DFT results

* polar o-phase (Pca21) Hf0.5Zr0.5O2(001) with RuAl(110) top and bottom contacts shorted together, 8 cation planes thick, ordered alloy, CsCl-type RuAl strained to fit the film, abrupt single-domain model, polarization counted from cubic fluorite, with 1/2 O removed and 1/2 N added for each outermost cation at its top interface, polarized toward the top interface: r²SCAN+rVV10 (remark: not checked against measurements) top-interface n-type SBH change from its stoichiometric value -0.02 eV
* Rh(111)/Pca2_1-Hf0.5Zr0.5O2(111)/Rh(111) junction in short circuit, 6 cation planes thick, ordered alloy, fcc Rh strained to fit the film, abrupt single-domain model, polarization counted from cubic fluorite, with 1 O added for each outermost cation at its top interface, polarized away from the top interface: LDA on r²SCAN+rVV10 geometries (remark: not checked against measurements) top-interface n-type SBH change from its stoichiometric value 0.63 eV
* Pt(001)/P4mm-BaTiO3(001)/Pt(001) junction in short circuit, 17 cation planes, BaO-terminated, fcc Pt strained to the film, abrupt single-domain model, Pb in place of all the outermost cations at the top interface, polarized toward the top interface: TASK on r²SCAN+rVV10 geometries (remark: not checked against measurements) top-interface n-type SBH change from its stoichiometric value -0.46 eV
* orthorhombic (Pca2_1) Hf0.5Zr0.5O2(001) ferroelectric capacitor with Ta-terminated TaN(111) electrodes at zero bias, 8-cation-plane film, ordered alloy, TaN (rock salt) strained in-plane to the film, abrupt interfaces, single domain, P referenced to cubic fluorite, top interface short of 1/2 O per outermost cation, P pointing away from the top interface: TASK on r²SCAN+rVV10 geometries (remark: not checked against measurements; an electrode reconstructed; an electrode reconstructed in the reference capacitor) top-interface n-type SBH change from its stoichiometric value 0.30 eV
* orthorhombic (Pca2_1) Hf0.5Zr0.5O2(001) ferroelectric capacitor with Mo(110) electrodes at zero bias, 8 cation planes thick, ordered alloy, bcc Mo strained to fit the film, abrupt single-domain model, polarization counted from cubic fluorite, with W in place of all the outermost cations and 1 O added for each outermost cation at its top interface, polarized toward the top interface: r²SCAN+rVV10 (remark: not checked against measurements) top-interface n-type SBH change from its stoichiometric value 0.08 eV
* orthorhombic (Pca2_1) ZrO2(001) ferroelectric capacitor with Mo(110) electrodes at zero bias, 8 cation planes thick, bcc Mo strained to fit the film, abrupt single-domain model, polarization counted from cubic fluorite, with 1/2 F added for each outermost cation at its top interface, polarized away from the top interface: PBEsol on r²SCAN+rVV10 geometries (remark: not checked against measurements) top-interface n-type SBH change from its stoichiometric value 0.03 eV
* a shorted capacitor of polar (Pca21) ZrO2 (001) between Ti-ended TiN(111) electrodes, 8 cation planes thick, rock-salt TiN strained to fit the film, abrupt single-domain model, polarization counted from cubic fluorite, with 1 O removed for each outermost cation at its top interface, polarized toward the top interface: PBEsol on r²SCAN+rVV10 geometries (remark: not checked against measurements; a band edge is near the Fermi level in r2SCAN+rVV10, so carriers may spill into the film; electrons in the film probably pin an interface's barrier; the film became distorted at an interface; a band edge is near the Fermi level in r2SCAN+rVV10, so carriers may spill into the film in the reference capacitor; electrons in the film probably pin an interface's barrier in the reference capacitor) top-interface n-type SBH change from its stoichiometric value -0.10 eV
* a shorted capacitor of wurtzite AlN (0001) between Pt(111) electrodes, 8 cation planes thick, fcc Pt strained to fit the film, abrupt single-domain model, with 1/3 H added for each outermost cation at its top interface, polarized toward the top interface: r²SCAN+rVV10 (remark: not checked against measurements; an electrode reconstructed; an electrode reconstructed in the reference capacitor) top-interface n-type SBH change from its stoichiometric value -0.09 eV
* hexagonal wurtzite Al0.67Sc0.33N(0001) slab between the Ti-terminated (111) surfaces of two TiN electrodes shorted together, 8 cation planes thick, ordered alloy with zigzag chains of the rarer cation, rock-salt TiN strained to fit the film, abrupt single-domain model, with 1/3 H added for each outermost cation at its top interface, polarized away from the top interface: RPBE on r²SCAN+rVV10 geometries (remark: not checked against measurements; the electrode is strained by up to 5.6%) top-interface n-type SBH change from its stoichiometric value 0.03 eV
* orthorhombic (Pca2_1) Hf0.5Zr0.5O2(001) ferroelectric capacitor with Ti-terminated TiN(111) electrodes at zero bias, 8-cation-layer single-domain film, chemically ordered alloy, rock-salt TiN electrodes strained to match it, abrupt interfaces, polarization relative to cubic fluorite, F-enriched top interface (1/2 atom added per outermost cation), polarized toward the top electrode: TASK on r²SCAN+rVV10 geometries (remark: not checked against measurements; sensitive to spin; the reference film became distorted at an interface) top-interface n-type SBH change from its stoichiometric value 0.49 eV
* a shorted capacitor of polar (Pca21) Hf0.5Zr0.5O2 (001) between W(110) electrodes, 8 cation planes thick, ordered alloy, bcc W strained to fit the film, abrupt single-domain model, polarization counted from cubic fluorite, with Hf in place of all the outermost cations at its top interface, polarized toward the top interface: RPBE on r²SCAN+rVV10 geometries (remark: not checked against measurements) top-interface n-type SBH change from its stoichiometric value -0.06 eV
* orthorhombic (Pca2_1) ZrO2(001) ferroelectric capacitor with W(110) electrodes at zero bias, 8 cation planes thick, bcc W strained to fit the film, abrupt single-domain model, polarization counted from cubic fluorite, with 1/2 O added and 1/2 H added for each outermost cation at its top interface, polarized toward the top interface: RPBE on r²SCAN+rVV10 geometries (remark: not checked against measurements) top-interface n-type SBH change from its stoichiometric value -0.55 eV